{"compound": "Hf4NbN4", "space_group": "I4/m, No. 87", "method": "r2SCAN+SOC", "formation energy [eV/atom]": -1.7}
{"compound": "Ir3Co", "space_group": "Imm2, No. 44", "system": "moments aligned in the same direction", "method": "OFR2", "total magnetic moment per atom [μB/atom]": 0.7}
{"compound": "Hf8Zn", "space_group": "I4/mmm", "method": "DFT-PBEsol", "density of states N(E) averaged over approximately E_F ± 0.2 eV [states/eV per atom]": 1.029}
{"compound": "NiIr2Cu3", "space_group": "Pmmm", "method": "hybrid DFT (HSE06)", "lowest optical phonon frequency at Γ (imaginary shown as negative) [cm^-1]": 73.84}
{"compound": "RbCuScF6", "space_group": "P312", "method": "PBEsol+DMFT", "largest long-lived d-shell local moment in the paramagnetic state [Bohr magnetons]": 0.961, "highest instantaneous on-site magnetic moment of the d electrons [Bohr magnetons]": 0.981}
{"compound": "Cs2Rb2AuBr2Cl", "space_group": "P2/m, No. 10", "method": "DFT (LDA)", "remark": "doubtful", "hole effective mass (harmonic mean over directions) [m₀]": 1.080}
{"compound": "HfIrAu", "space_group": "Cmcm, No. 63", "method": "DFT (r2SCAN)", "computed band-gap energy [eV]": 0.0}
{"compound": "ordered HfIrCoIn0.5Ga0.5", "space_group": "P-4m2, No. 115", "method": "PBEsol+DMFT", "largest long-lived d-shell local moment in the paramagnetic state [Bohr magnetons]": 0.604, "highest instantaneous on-site magnetic moment of the d electrons [Bohr magnetons]": 1.490, "mass enhancement m*/m": 1.866}
{"compound": "Yb2CN2Cl2", "space_group": "C2/m, No. 12", "method": "DFT-PBEsol", "average distance from the Yb site to its 3 nearest neighbors [Å]": 2.385}
{"compound": "Ti4CoCu3", "space_group": "I4mm", "method": "EAM (force field)", "C44 [GPa]": 75.94, "Voigt-Reuss-Hill Poisson ratio ν_VRH": 0.371, "isotropic aggregate V_P [km s⁻¹]": 4.978, "transverse wave speed c_T in a polycrystalline solid [km s⁻¹]": 2.254, "Debye temperature from elastic constants [K]": 309.1}
{"compound": "NbWCu2Al4", "space_group": "C2, No. 5", "method": "DFT-PBEsol", "formation energy [eV/atom]": -0.1}
{"compound": "MnFeHfSn2", "space_group": "I-4m2, No. 119", "method": "DFT (r2SCAN)", "bulk modulus B [GPa]": 102}
{"compound": "Ba2MgMoO6", "space_group": "P4/mmm, No. 123", "system": "P4/mmm ordered phase, 33% dissimilar pairs", "method": "PET-OMat-S+D3(BJ) (machine-learned potential)", "energy relative to the Fm-3m ordering [meV per atom]": 182.2}
{"compound": "ordered NiGe0.25Si0.75", "space_group": "P4mm, No. 99", "method": "MACE-MPA-0 (machine-learned potential)", "C44 [GPa]": 86.61, "Voigt-Reuss-Hill Poisson ratio ν_VRH": 0.329, "isotropic aggregate V_P [km s⁻¹]": 6.231, "transverse wave speed c_T in a polycrystalline solid [km s⁻¹]": 3.144, "Debye temperature from elastic constants [K]": 459.2}
{"compound": "NbInF3", "space_group": "Pm-3m, No. 221", "method": "hybrid DFT (HSE06)", "formation energy [eV/atom]": -1.6}
{"compound": "Mg4La2AuAg", "space_group": "Amm2, No. 38", "system": "Amm2 ordered phase, 44% dissimilar pairs", "method": "hybrid DFT (HSE06)", "remark": "doubtful: it includes the strain energy of another functional's geometry", "formation energy [eV/atom]": -0.4}